DFT results

compound  symmetry  system  method  remark  result
(010)-oriented Ge₆SiC surface  Cm  t_film = 7.5 Å  HSE06  -  EA 4.4 eV
C15 NbCo2  Fd-3m  Li substituting for Nb, 1 in 8  OFR2  doubtful: it includes the strain energy of another functional's geometry  substitution energy E_sub 0.8 eV
YAgS2  P212121  Br substituting for S (site 2 of 2), 1 in 16  PBEsol  -  lattice parameter a 4.007 Å; b lattice parameter 6.475 Å; lattice constant c 13.19 Å; avg. dopant–NN distance (5 neighbors) 3.054 Å; ΔV_atom/V_atom 0.844 %
RuCoNiAl3  P4mm  -  r²SCAN  -  density of states within about 0.4 eV of the Fermi energy 0.392 states/eV per atom
Y2Ni4ZnAs3  P-4m2  neutral Ni vacancy (site 1 of 3), 30-atom cell, from the pure elements  PBEsol  -  ΔE_f 0.8 eV
K2NaCrH6  Fm-3m  -  r²SCAN  -  effective mass of electrons 0.73 m₀
ScCu₂Al  Fm3̄m  neutral antisite Al on the Cu sublattice (AlCu), 32-atom host supercell  r²SCAN  -  density of states within about 0.4 eV of the Fermi energy 0.298 states/eV per atom
MnFeAl₂  Cmcm  neutral vacancy on the Fe sublattice (VFe), 32-atom host supercell  PBEsol  doubtful: the result may have an error that comes from the set-up or the analysis  average outward movement of the atoms coordinating the defect site 0.021 Å
HfNiGe  Pnma  (010) surface, 9.6 Å film  HSE12s  -  calculated energy gap 0.0 eV
Ge₉Si₂C  P3m1  neutral vacancy on the Ge sublattice (VGe) (site 7 of 9), 48 atoms per supercell, pure elements as reference  LDA  doubtful: it includes the strain energy of another functional's geometry  ΔE_f 2.0 eV
Sc₃AlO₆  Cmc2₁  -  HSE06  -  calculated widest band gap in the vicinity of the Fermi level 6.053 eV; calculated HOMO-LUMO gap 6.053 eV
RbNaCd₂Bi₂  P4mm  -  PET-MAD-S 1.6 (machine-learned potential)  -  bulk modulus B 18 GPa